Computed values

At the LAK on r2SCAN geometries level, an O atom (bonded to 1 In, 1 Ga and 1 Zn; 3.07 Å from the defect) at an O vacancy (charge 0; the missing O was bonded to 2 Ga and 1 Zn; nearest metals Ga at 1.5 Å, Ga at 1.6 Å, Zn at 1.9 Å, Zn at 3.1 Å and Ga at 3.7 Å) in low-density amorphous structure of InGaZnO4 at 5.24 grams per cubic centimetre (remark: such values missed their lab check; a learned potential made the glass) shows a quadrupole coupling C_Q of ¹⁷O of 4.28 MHz.
According to HSE06 on r2SCAN geometries, an O atom (bonded to 2 In and 2 Zn; to 3 In and 1 Zn without the defect; 2.13 Å from the defect) at an O vacancy holding one H (charge +1; as H on metal; the missing O was bonded to 2 In and 2 Zn; nearest metals Zn at 1.8 Å, In at 2.1 Å, In at 2.5 Å, Zn at 2.6 Å and In at 3.1 Å) in amorphous In-Ga-Zn oxide (In:Ga:Zn = 3:1:2) (remark: such values missed their lab check; a learned potential made the glass; the sign means little, as η is near 1) has a quadrupole coupling C_Q of ¹⁷O of -2.67 MHz.
At the LAK on r2SCAN geometries level, an O atom (bonded to 4 Zn; 3.43 Å from the defect) at interstitial H (charge -1; as H on metal; nearest metals Zn at 1.6 Å, Zn at 1.7 Å, Zn at 2.4 Å, Zn at 2.6 Å and Zn at 3.1 Å) in a-In-Zn-O (cation ratio In:Zn = 1:5) (remark: such values missed their lab check; a learned potential made the glass; usually not the lowest form at this charge) shows a quadrupole coupling C_Q of ¹⁷O of -2.25 MHz.
According to HSE06 on r2SCAN geometries, an O atom (bonded to 2 In, 1 Ga and 1 Zn; 3.85 Å from the defect) at interstitial H (charge -1; as H on metal; nearest metals In at 1.8 Å, Ga at 2.4 Å, In at 2.6 Å, In at 3.2 Å and Zn at 3.4 Å) in amorphous In-Ga-Zn oxide (In:Ga:Zn = 2:1:1) (remark: such values missed their lab check; a learned potential made the glass; usually not the lowest form at this charge; includes a lasting rearrangement of the glass) has a quadrupole coupling C_Q of ¹⁷O of 1.95 MHz.
At the r²SCAN level, an O atom (bonded to 2 In and 2 Zn; 2.83 Å from the defect) at an O vacancy holding two H (charge +2; as one H on metal and a hydroxyl; the missing O was bonded to 3 In and 1 Zn; nearest metals In at 2.1 Å, In at 2.1 Å, In at 2.6 Å, Zn at 2.7 Å and In at 3.6 Å) in amorphous indium gallium zinc oxide with an atomic ratio of In:Ga:Zn = 5:1:3 (remark: such values missed their lab check; a learned potential made the glass; includes a lasting rearrangement of the glass) shows a quadrupole coupling C_Q of ¹⁷O of 2.47 MHz and a field-gradient asymmetry η of 0.49.
At the LAK on r2SCAN geometries level, an O atom (bonded to 2 In and 2 Ga at 2.04 to 2.22 Å) in a-In-Ga-O (cation ratio In:Ga = 3:1) (defect-free, melt-quenched sample 1) (remark: such values missed their lab check; a learned potential made the glass) shows a quadrupole coupling C_Q of ¹⁷O of 1.30 MHz.
According to r²SCAN, an O atom (bonded to 4 In; 3.04 Å from the defect) at an O vacancy (charge +2; the missing O was bonded to 4 In; nearest metals In at 2.1 Å, In at 2.2 Å, In at 2.4 Å, In at 2.8 Å and In at 3.6 Å) in a-In-Zn-O (cation ratio In:Zn = 5:1) (remark: such values missed their lab check; a learned potential made the glass) has a quadrupole coupling C_Q of ¹⁷O of -2.07 MHz and a field-gradient asymmetry η of 0.50.
According to LAK on r2SCAN geometries, an O atom (bonded to 4 In; 2.64 Å from the defect) at interstitial H (charge -1; as H on metal; nearest metals In at 1.8 Å, In at 1.8 Å, In at 3.2 Å, In at 3.3 Å and In at 3.5 Å) in amorphous indium gallium zinc oxide with an atomic ratio of In:Ga:Zn = 10:1:1 (remark: such values missed their lab check; a learned potential made the glass; usually not the lowest form at this charge; includes a lasting rearrangement of the glass) has a quadrupole coupling C_Q of ¹⁷O of 1.94 MHz.
At the HSE06 on r2SCAN geometries level, an O atom (bonded to 1 In, 1 Ga and 2 Zn at 1.89 to 2.25 Å) in amorphous In-Ga-Zn oxide (In:Ga:Zn = 1:3:2) (defect-free, quenched sample 7) (remark: such values missed their lab check; a learned potential made the glass) shows a quadrupole coupling C_Q of ¹⁷O of 1.84 MHz.
According to r²SCAN, an O atom (bonded to 3 Ga and 1 Zn; 3.48 Å from the defect) at an O vacancy holding one H (charge -1; as H on metal; the missing O was bonded to 1 In and 2 Ga; nearest metals Ga at 1.5 Å, In at 1.6 Å, Ga at 2.3 Å, Ga at 3.3 Å and Zn at 3.6 Å) in amorphous In-Ga-Zn oxide (In:Ga:Zn = 1:4:1) (remark: such values missed their lab check; a learned potential made the glass; metals trap two of the electrons, and in HSE06 such forms are almost never as stable as charge +1) has a quadrupole coupling C_Q of ¹⁷O of 3.70 MHz and a field-gradient asymmetry η of 0.20.
At the r²SCAN level, an O atom (bonded to 3 In and 1 Zn; 3.47 Å from the defect) at interstitial H (charge -1; as H on metal; nearest metals Zn at 1.8 Å, In at 1.8 Å, In at 2.8 Å, Ga at 2.9 Å and In at 3.0 Å) in amorphous indium gallium zinc oxide with an atomic ratio of In:Ga:Zn = 4:1:1 (remark: such values missed their lab check; a learned potential made the glass; usually not the lowest form at this charge) shows a quadrupole coupling C_Q of ¹⁷O of 2.20 MHz and a field-gradient asymmetry η of 0.48.
At the r²SCAN level, an O atom (bonded to 1 In, 1 Ga and 1 Zn; 3.60 Å from the defect) at an O vacancy (charge +2; the missing O was bonded to 2 In, 1 Ga and 1 Zn; nearest metals In at 2.4 Å, In at 2.5 Å, Zn at 2.6 Å, Ga at 2.8 Å and Zn at 2.9 Å) in amorphous indium gallium zinc oxide with an atomic ratio of In:Ga:Zn = 2:1:3 (remark: such values missed their lab check; a learned potential made the glass) shows a quadrupole coupling C_Q of ¹⁷O of 4.29 MHz and a field-gradient asymmetry η of 0.85.
At the HSE06 on r2SCAN geometries level, an O atom (bonded to 3 In and 1 Zn; 3.77 Å from the defect) at interstitial H (charge -1; as H on metal; nearest metals Ga at 1.8 Å, Zn at 1.9 Å, In at 2.0 Å, Ga at 3.3 Å and Zn at 3.7 Å) in amorphous In-Ga-Zn oxide (In:Ga:Zn = 2:2:1) (remark: such values missed their lab check; a learned potential made the glass; usually not the lowest form at this charge) shows a quadrupole coupling C_Q of ¹⁷O of 2.58 MHz.
According to HSE06 on r2SCAN geometries, an O atom (of a hydroxyl; neighbours In at 2.14 Å (which has 6 O), In at 2.24 Å (6 O), In at 2.31 Å (5 O); H at 0.971 Å; 0.97 Å from the defect) at interstitial H (charge -1; as a hydroxyl; nearest metals In at 2.4 Å, In at 2.7 Å, In at 2.7 Å, In at 2.8 Å and In at 3.0 Å) in a-In-Ga-O (cation ratio In:Ga = 1:2) (remark: such values missed their lab check; a learned potential made the glass; it may ionize in a larger cell; metals trap two of the electrons, and in HSE06 such forms are almost never as stable as charge +1; includes a lasting rearrangement of the glass) has a quadrupole coupling C_Q of ¹⁷O of -5.67 MHz and a field-gradient asymmetry η of 0.84.